{"compound": "diamond cubic elemental silicon", "space_group": "Fd-3m", "system": "As–C complex (As_Si–C_i), Cs-symmetric defect, net charge -1", "method": "HSE06 at r2SCAN's lattice", "average distance between the defect C and its 2 neighbouring Si atoms in a supercell of 64 lattice sites sampled at a single k-point [Å]": 1.804}
{"compound": "alpha-quartz silicon(IV) oxide", "space_group": "P3_221", "system": "C-for-O substitution, defect charge 0, C1 point symmetry", "method": "RPBE at r2SCAN's lattice", "average distance between the defect C atom and 2 neighboring Si atoms [Å]": 1.796}